Simulation summary

| crystal | method | remark | adsorption energy from the free atom (negative if bound) [eV] |
|---|---|---|---|
| one adsorbed Ti atom on an Cu(100) substrate | RPBE | the same calculation in r2SCAN+rVV10 missed its lab check on metal adatoms | -3.079 |